Simulation summary

PBEsol on r2SCAN geometries run on CHf (Fm-3m), In impurity, rich limits set by the pure elements or spontaneous vacancies, ignoring other compounds (remark: not checked against measurements) finished: Q_int (equilibrium, Hf-rich, from the most stable site) = 7.86 eV, Q_int (equilibrium, C-rich, from the most stable site) = 8.64 eV